With CCSD(T)//ωB97X-D3(BJ), we obtain for the RhCl2 + SiH3Cl abstraction channel of the gas-phase RhCl3 + SiH3 reaction (remark: the same calculation in ωB97M-V missed its lab check on transition metals' reaction enthalpies; a ground state's spin is unsure; a large T1 diagnostic) a 298 K reaction enthalpy of -251.7 kJ/mol.

With ωB97M(2)//PBE0-D3(BJ), we obtain for the gas-phase reaction Al(N(CH3)2)Br2 → Al(CH3NCH2)Br2 + H (remark: not checked against measurements) a ΔH_298K of reaction of 387.3 kJ/mol.

With optB88-vdW//PBE0-D3(BJ), we obtain for the gas-phase reaction Al(CH3CH(CH2)CH3)2(hfac) → AlH(CH3CH(CH2)CH3)(hfac) + CH3C(CH2)CH3 (hfac: hexafluoroacetylacetonate) (remark: not checked against measurements) a ΔH_298K of reaction of 97.5 kJ/mol.

With CCSD(T)//PBE0-D3(BJ), we obtain for the gas-phase reaction (CH3)2NNH2 → CH3NCH2 + NH3 (remark: not checked against measurements) a ΔH_298K of reaction of -49.6 kJ/mol.

Calculations on the gas-phase reaction Al(CH3)Br2 → AlBr2 + CH3 with rev-vdW-DF2//PBE0-D3(BJ) (remark: not checked against measurements) yield a ΔH_298K of reaction of 322.3 kJ/mol.

Calculations on the gas-phase reaction Ta(iBu)F4 → TaHF4 + Me2C=CH2 with CCSD(T)//PBE0-D3(BJ) (remark: not checked against measurements) yield a ΔH_298K for the reaction of 123.5 kJ/mol.

Calculations on the gas-phase reaction CH3C(O)OH + Si(NH2)4 → NH3 + Si(NH2)3(OC(O)(CH3)) (second reactant: a molecular model of an amino group; surface modeled: silicon nitride) with PW6B95-D3(BJ)//ωB97X-D3(BJ) (remark: not checked against measurements) yield a 298 K reaction enthalpy of -46.3 kJ/mol.

With PW6B95-D3(BJ)//ωB97X-D3(BJ), we obtain for the bimolecular gas-phase insertion step SiH$_{2}$ + TiBr$_{4}$ → Ti(SiH$_{2}$Br)Br$_{3}$ (remark: the same calculation in ωB97M-V missed its lab check on transition metals' reaction enthalpies) a 298 K reaction enthalpy of -165.1 kJ/mol.

With CCSD(T)//PBE0-D3(BJ), we obtain for the gas-phase reaction TiCl3 → TiCl2 + Cl a ΔH_298K of reaction of 437.7 kJ/mol.

Calculations on the gas-phase reaction Al(CH3CH(CH3)O)(C2H5)2 → Al(C2H5)2 + CH3CH(CH3)O with r²SCAN-D4//PBE0-D3(BJ) (remark: not checked against measurements) yield a ΔH_298K of reaction of 462.7 kJ/mol.

With ωB97M(2)//PBE0-D3(BJ), we obtain for the gas-phase reaction SnMe3(nPr) → SnHMe3 + propene (remark: not checked against measurements) a ΔH_298K for the reaction of 98.6 kJ/mol.

Calculations on the gas-phase abstraction Ga(C2H5)3 + H → Ga(CH3CH)(C2H5)2 + H2 with PW6B95-D3(BJ)//ωB97X-D3(BJ) yield a 298 K reaction enthalpy of -44.2 kJ/mol.

With PW6B95-D3(BJ)//ωB97X-D3(BJ), we obtain for the abstraction reaction VOCl$_{3}$ + H → VOCl$_{2}$ + HCl in the gas phase (remark: the same calculation in ωB97M-V missed its lab check on transition metals' reaction enthalpies) a 298 K reaction enthalpy of -125.6 kJ/mol.

With CCSD(T)//PBE0-D3(BJ), we obtain for the gas-phase reaction ZnH(NMe2) → Zn + HNMe2 (remark: not checked against measurements) a ΔH_298K for the reaction of 7.6 kJ/mol.

Calculations on the addition OsO$_{4}$(g) + NH$_{3}$(g) → OsO$_{2}$(NH$_{2}$O)(OH)(g) with PBE0-D3(BJ)//ωB97X-D3(BJ) (remark: not checked against measurements) yield a 298 K reaction enthalpy of 85.1 kJ/mol.

Calculations on the gas-phase reaction CH3CH(CH3)NCHCHNH → CH3CHNCHCHNH + CH3 with CCSD(T)//PBE0-D3(BJ) yield a ΔH_298K of reaction of 303.0 kJ/mol.